First-principles data

1L-SiH/1L-HfNCl by r2SCAN+rVV10 with HSE06 band edges => CBO (top layer relative to the bottom layer) 1.443 eV
monolayer SnSe on VTe2 by r2SCAN+rVV10 => unrelaxed work of separation W_sep 0.389 J/m², vertical distance between the monolayer and the surface 3.285 Å, contact work function 4.807 eV, vacuum level shift on adding the 2D layer -0.166 eV
tetragonal CuBSe2(110) on rhombohedral Ba3W2O9(01-12) by r2SCAN+rVV10 with HSE06 band edges => VBO (film relative to the substrate) 3.71 eV, CBO (film relative to the substrate) 1.13 eV
LaCu2 on ZnO(0001) by r²SCAN => energy per unit interface area -3.65 J/m²
β-Al0.75In0.25GaO3/β-Al0.5In0.5GaO3 on β-Al0.75In0.25GaO3(010) by a dielectric-dependent hybrid + spin-orbit coupling (remark: this method failed a lab check: barrier for holes) => VBO (first layer relative to the second layer) -0.212 eV
Tl(0001) on top of N-terminated Ta2N(11−21) by r2SCAN+rVV10 => interface separation energy 0.98 J/m², effective work of adhesion min(W_sep, 2γ_metal) 0.94 J/m², θc 0 degrees, interface distance d_int 2.02 Å
orthorhombic BaAg2(011) on top of tetragonal Mo2N(101) by r2SCAN+rVV10 => closest atomic contact across the interface 2.68 Å, V_CPD -1.37 eV
tetragonal CuPN2(101) on cubic ZnSe2(100) by r2SCAN+rVV10 with HSE06 band edges => VBO (film relative to the substrate) -1.05 eV, CBO (film relative to the substrate) 0.58 eV
1L-W0.75Mo0.25S2/1L-In2Se3-oct by r2SCAN+rVV10 => interlayer binding energy 15.72 meV/Å^2, vertical distance between the layers 3.411 Å, interfacial dipole shift -0.131 eV
Ti2AlC on GaSb(110) by r2SCAN with HSE06 band edges (remark: this method failed a lab check: a barrier's change between two contacts on one III–V crystal; this method failed a lab check: a barrier's change between two nitrides or other such compounds on Si or Ge) => φBn 0.27 eV, φBp 0.27 eV
orthorhombic Na2S5(110) on tetragonal InGaAs2(112) [zincblende (110)] by r2SCAN+rVV10 with HSE06 band edges => VBO (film relative to the substrate) -1.37 eV, CBO (film relative to the substrate) 0.85 eV
hexagonal Sc5Si3(0001) on top of cubic Ac(111) by r2SCAN+rVV10 => work of separation per unit area 1.97 J/m², closest atomic contact across the interface 3.14 Å, V_CPD 1.10 eV
cubic Si(111) on cubic RbCl(100) by r2SCAN+rVV10 with HSE06 band edges => VBO (film relative to the substrate) 3.55 eV, CBO (film relative to the substrate) -1.63 eV
cubic PtP2(100) on tetragonal Ba2ZnN2(001) by r2SCAN+rVV10 with HSE06 band edges => VBO (film relative to the substrate) 0.00 eV, CBO (film relative to the substrate) 0.58 eV
cubic Pt(111) on top of monoclinic La2SiO5(10-1) by r2SCAN+rVV10 => closest atomic contact across the interface 2.08 Å, interface dipole (ID) 1.72 eV
amorphous Be2Y2O5 on 4H-SiC by r2SCAN with hybrid band edges (remark: a learned potential made the glass; this method failed a lab check: barrier for electrons) => electron injection barrier 0.983 eV
Pt on SiGe(110) by r2SCAN with HSE06 band edges => φBn 0.93 eV, φBp 0.10 eV
rhombohedral AlF3(11-20) on top of cubic NiAl(110) by r2SCAN+rVV10 (remark: an idealized interface; this method failed its lab check) => relaxed-ion interfacial 1/C -5.4 m²/F, interface contribution to EOT (relaxed ions) -1.9 Å
tetragonal InGaSb2(001) [zincblende (100)] covered by hexagonal TaB2(10-12) by r2SCAN+rVV10 with HSE06 band edges (remark: this method failed a lab check: a barrier's change between two metals on one substrate) => φBn -0.22 eV, φBp 0.33 eV
I4/mmm Ca4As2O(001) on Pm-3m KMgF3(100) by r2SCAN+rVV10 with HSE06 band edges => VBO (film relative to the substrate) 6.37 eV, CBO (film relative to the substrate) -1.57 eV
ScGa2 on CdZnTe2(001) by r²SCAN => energy per unit interface area 0.09 J/m²
Fm-3m YSe(100) on P4/nmm SnO(001) by r2SCAN+rVV10 with HSE06 band edges (remark: this method failed a lab check: a barrier's change between two metals on one substrate) => φBn -0.36 eV, φBp 0.60 eV
cubic BP(110) on tetragonal HfO2(100) by r2SCAN+rVV10 with HSE06 band edges => VBO (film relative to the substrate) 3.81 eV, CBO (film relative to the substrate) -0.54 eV
P6/mmm MgB2(10-10) on I-42m Zr3GeO8(101) by r2SCAN+rVV10 => closest atomic contact across the interface 1.42 Å, interface dipole (ID) 1.73 eV
1L-GaSe/1L-SnS2 by r2SCAN+rVV10 with HSE06 band edges (remark: this method failed a lab check: barrier for holes) => VBO (bottom layer relative to the top layer) -1.018 eV
P2/c MgWO4(010) on Aea2 Si2CN4(100) by r2SCAN+rVV10 with HSE06 band edges => VBO (film relative to the substrate) -1.95 eV, CBO (film relative to the substrate) -2.90 eV
Ge/Si0.4375Ge0.4375Sn0.125 heterojunction, pseudomorphic on Ge(001) by HSE06 + spin-orbit coupling => CBO (second layer relative to the first layer) -0.089 eV, VBO (first layer relative to the second layer) 0.144 eV, theoretical bandgap of the first layer 0.716 eV, theoretical bandgap of the second layer 0.770 eV
P-4m2 InGaAs2(100) [zincblende (110)] on F-43m CdS(110) by r2SCAN+rVV10 (remark: not checked against measurements) => VBO (film relative to the substrate) 1.24 eV, CBO (film relative to the substrate) -0.03 eV
orthorhombic Sb2S3(100) on rhombohedral BaTiO3(11-20) by r2SCAN+rVV10 with HSE06 band edges => VBO (film relative to the substrate) 1.71 eV, CBO (film relative to the substrate) -0.17 eV
Au(001) on top of Ta2C(01−12) by r2SCAN+rVV10 => interface separation energy 3.52 J/m², effective work of adhesion min(W_sep, 2γ_metal) 2.79 J/m², θc 0 degrees, interface distance d_int 1.72 Å
TaSi2 on Ga2AsP(001) by r2SCAN with HSE06 band edges (remark: this method failed a lab check: a barrier's change between two contacts on one III–V crystal; this method failed a lab check: a barrier's change between two nitrides or other such compounds on Si or Ge) => φBn 0.94 eV, φBp 0.87 eV
AlP0.1875As0.8125/GaP0.4375As0.5625 heterojunction, pseudomorphic on GaAs(001) by HSE06 + spin-orbit coupling => CBO (second layer relative to the first layer) 0.236 eV, VBO (first layer relative to the second layer) -0.523 eV, theoretical bandgap of the first layer 1.959 eV, theoretical bandgap of the second layer 1.672 eV